First-principles data

According to DFT (PBEsol), the (100) surface of AgCu2Sn2 [C2/m] (3.9 Å film) has a surface energy of 0.80 J/m².